Crystal; Space group; System; Theory; Remark; Result
substrate-free brookite-type TiO2 film ((111) orientation, 4 cation layers); -; indexed on a 9.2 × 5.4 × 5.1 Å cell, with 4 HF taken up on each face per 74 Å² cell; one-shot HSE06 on r2SCAN+rVV10 orbitals and geometries; "not checked against measurements; sensitive to the arrangement of H; the k-mesh can miss a band edge"; ionization energy averaged over both surfaces 8.91 eV
dissociation of adsorbed cyclo[CH2CH2CH2CH2CH2CH2CH2CH] into cyclo[CH2CH2CH2CH2CH2CH2CHCH]* and H* on Pt(111); -; -; rev-vdW-DF2; this method missed its lab check; activation energy (Ea) relative to the adsorbed reactant state 0.55 eV
amorphous Ga-Zn oxide (Ga:Zn = 1:1); -; "O atom (bonded to 2 Ga and 1 Zn; to 2 Ga and 2 Zn without the defect; 3.48 Å from the defect) at an O vacancy holding one H (charge -1; as H on metal; the missing O was bonded to 2 Ga and 1 Zn; nearest metals Ga at 1.8 Å, Ga at 1.8 Å, Zn at 2.4 Å, Zn at 3.0 Å and Zn at 3.3 Å)"; r²SCAN; "not checked against measurements; a learned potential made the glass; metals trap two of the electrons; without the cell's charged background, about 0.2 eV higher per unit of positive charge; with the core hole its sign may differ"; "O 1s binding energy shift in the initial-state approximation, relative to the O mean in the pristine film -0.18 eV; ΔEB(O 1s, initial state) with respect to the same site in the defect-free cell -0.67 eV"
wurtzite GaN; P63mc; Ca on Ga's site next to Si on Ga's site, charge +1, spin 1/2, about C1 symmetry, nucleus: Ga with 4 N at 1.93 to 1.96 Å, 1.96 Å from the atom with the most spin; HSE; -; "nuclear quadrupole coupling constant (NQCC) of gallium-69 22.0 MHz; asymmetry parameter of the electric-field-gradient (EFG) tensor 0.25; integrated spin magnetization in the atom's Voronoi volume -0.008 electrons; s-projected spin magnetization within the atom's PAW sphere -0.006 electrons; net p-electron spin within the atom's projector augmented-wave sphere -0.012 electrons; d-orbital spin population in the atom's PAW sphere 0.008 electrons"